First-principles data

Q: What does GGA-PBEsol give for the neutral Vac_Sn defect in C₆Si₅Sn (P3m1) (48-atom cell, from the pure elements)?
A: The ΔE_f is 4.01 eV.

Task: estimate the r2SCAN+D3(BJ) result for an ultrathin sheet of ordered WS₀.₅Se₁.₅ (C2/m) (1 layer).
Answer: CBM effective mass 0.34 m0

Task: estimate the HSE03 result for rutile MnF2 (P42/mnm) (remark: not the ground state; doubtful: the run may have ended in a false, metastable or unconverged electronic or spin state).
Answer: maximum local spin moment 4.658 μB
Experimentally, MnF2 (P42/mnm) has an ordered moment of 5 μB (rutile, for Mn).

Q: What does PET-OMat-S (machine-learned potential) give for C₂N₂Nb₃Ta (Pmm2)?
A: The formation energy is -0.73 eV per atom.